Simulation summary

Within r2SCAN+D3(BJ), Al₄Se₃S (P3m1) (+1.6% (0001) biaxial strain) is found to have an electron effective mass m* of 0.47 mₑ.

Ta₃Si₃CGe₅ (P3m1) was studied in LDA, where its electronic density of states near the Fermi level (within about 0.4 eV) equals 0.676 states/eV per atom.

PbSiP₂ (P3m1) was studied in PBE+D3, where its V/N equals 26 A^3/atom.

Na₃ZnCl₅ (I4/mcm) was studied in PET-OMat-S (machine-learned potential), where its elastic constant C11 equals 22.85 GPa, its elastic constant C12 equals 12.84 GPa, its elastic constant C13 equals 12.44 GPa, its elastic constant C33 equals 21.51 GPa and its elastic constant C44 equals -18.78 GPa.

ZrSiCSn (R3m) (on the lattice of PbSiCSn) was studied in rev-vdW-DF2, where its average nearest-neighbor distance ⟨d_NN⟩ equals 2.458 Å and its avg. NN distance at the Zr site (7 neighbors) equals 2.813 Å.

Within PBEsol, Li₃GaO₃ (R32) is found to have an electron effective mass m* of 0.51 mₑ.

BaCd₂P₂ (P3̄m1) was studied in PET-OMAD-S+D3(BJ) (machine-learned potential), where its V/N equals 24 A^3/atom.

Within rev-vdW-DF2, Li₂Co₃F₈ (R3̄m) is found to have a V/N of 12 A^3/atom.